Computed values

| compound | space group | system | functional | result |
|---|---|---|---|---|
| orthorhombic Co4ZrTaSi4 | Cmmm, orthorhombic | biaxial ε_∥ = +0.8%, (001) plane | r2SCAN meta-GGA | DOS near E_F (about ±0.2 eV) 0.411 states/eV per atom; elastic strain energy 2.368 meV/atom; average in-plane stress (σ_xx + σ_yy)/2 (tensile > 0) 3.657 GPa |
| orthorhombic TaWMo2As4 | Amm2, orthorhombic | keeping the TaWMo2P4 lattice | optPBE-vdW | DOS near E_F (about ±0.2 eV) 0.372 states/eV per atom |